Computed values

- α-cristobalite SiO2(101) with 4.9 single silanols per nm², band of the symmetric C-H stretch of CH3 bonded to Si (3 modes per cell) at the reacting site before the step O-SiMe3* + [AlMe2(OiPr)]2 → O-Al2Me3(OiPr)2* + SiMe4 (earlier: SiMe3(NMe2) binds at O-H and loses NMe2 as HNMe2), 1.6 nm² cell: PBEsol (remark: not checked against measurements) out-of-plane IR intensity per cell 1.6 km/mol
- Si(100)-(2×1) with 0.5 ML NH2 and 0.5 ML H (one of each on every dimer, NH2 all on one side of the row), band of the Si-N stretch of NH bonded to Hf and Si (one mode per cell) at the reacting site after the step N-H* + HfCl4 → N-HfCl3* + HCl, 1.2 nm² cell: PBEsol (remark: not checked against measurements; the product may have lower forms; rough, from few k-points) infrared intensity per cell, sum of the two in-plane polarizations 260 km/mol
- hydroxyl-covered (0001) face of alpha-Al2O3 with 15.3 bridged OH groups/nm², band of the antisymmetric deformation of CH3 bonded to Al (4 modes per cell) at the reacting site after the step O-SiMe3* + AlMe3 → O-AlMe2* + SiMe4 (earlier: SiMe3(NMe2) binds at O-H and loses NMe2 as HNMe2), 1.4 nm² cell: PBEsol (remark: not checked against measurements; the product may have lower forms) out-of-plane IR intensity per cell 5.8 km/mol
- β-phase Si3N4 (0001) surface with areal densities of 6.0 NH2/nm² and 6.0 NH/nm², band of the symmetric Si-N stretch of NH bonded to two Si (mixed with the rock of CH3 bonded to Si; symmetric Si-C stretch of CH3 bonded to Si; one mode per cell) at the reacting site after the step N-H* + SiMe3Cl → N-SiMe2Cl* + CH4, 1.5 nm² cell: PBEsol (remark: not checked against measurements; the product may have lower forms; less sure, as it couples to atoms that were held) out-of-plane IR intensity per cell 1.6 km/mol
- a-InGaZnO4 surface at a coverage of 6.9 OH/nm², band of the O-H stretch of OH bonded to Ga and Mo (one mode per cell) at the reacting site before the step O-MoO2Cl* + H2O → O-MoO2(OH)* + HCl (earlier: MoO2Cl2 binds at O-H and loses Cl as HCl), 1.2 nm² cell: PBEsol (remark: not checked against measurements; one small patch, and a learned potential made the glass) out-of-plane IR intensity per cell 18 km/mol
- bare (110) facet of InAs, band of the In-Cl stretch of Cl bonded to In (one mode per cell) at the reacting site after the step MoO2Cl2 → MoO2Cl* + Cl*, 1.6 nm² cell: rev-vdW-DF2 (remark: not checked against measurements; the product may have lower forms) out-of-plane IR intensity per cell 5.4 km/mol
- bare Ge(100), with buckled dimers (p(2×2)), band of the antisymmetric deformation of CH3 bonded to C (mixed with the antisymmetric deformation of CH3 bonded to N; scissor of CH2 bonded to C and N; 9 modes per cell) at the reacting site after the step Hf(NEtMe)4 → Hf(NEtMe)3* + NEtMe*, 1.3 nm² cell: PBEsol (remark: not checked against measurements; another conformer than in r2SCAN+rVV10; the product may have lower forms) out-of-plane IR intensity per cell 11 km/mol
- AlN(10-10) with all Al on-top sites singly occupied by NH2 and all N on-top sites by H, band of the torsion of NH2 bonded to Al (mixed with the wag of NH2 bonded to Al; rock of NH2 bonded to Al; one mode per cell) at the reacting site before the step N-H* + MoO2Cl2 → N-MoO2Cl* + HCl, 0.9 nm² cell: PBEsol (remark: not checked against measurements; less sure, as it couples to atoms that were held) out-of-plane IR intensity per cell 18 km/mol
- bare Ru(0001), band of the C-H stretch of CH3 bonded to two Ru (the higher in wavenumber of 2 such; one mode per cell) at the reacting site after the step AlMe3 → AlMe2* + Me*, 1.0 nm² cell: r2SCAN+rVV10 (remark: not checked against measurements; the product may have lower forms) out-of-plane IR intensity per cell 2.2 km/mol